Computed values

Q: What does DFT-PBE give for fcc Sb?
A: The density of states within about 0.2 eV of the Fermi level is 0.723 states/eV per atom and the mean Fermi velocity is 13.37 10⁵ m/s.

Task: estimate the PW91 result for FeIrPt2 [Fm-3m].
Answer: density of states within about 0.2 eV of the Fermi level 1.231 states/eV per atom, mean Fermi velocity 2.923 10⁵ m/s, spin polarisation near the Fermi level -5.85 % and largest spin moment on one atom 3.169 μB

Task: estimate the DFT (LDA) result for Mn [Im-3m, #229] (remark: not the ground state).
Answer: density of states within about 0.2 eV of the Fermi level 2.027 states/eV per atom, mean Fermi velocity 3.325 10⁵ m/s and largest spin moment on one atom 0.000 μB
As measured, Mn (α (A12), I-43m) has an ordered moment of 0.5 μB (for Mn, 24g2 site).

Task: estimate the DFT-r2SCAN result for Ag3CdSnZn3 [Pmm2, #25] (+1.6% equibiaxial strain in (100), other strain components zero) (remark: doubtful: the k-mesh, or the interpolation on it, may be too coarse).
Answer: density of states within about 0.2 eV of the Fermi level 0.290 states/eV per atom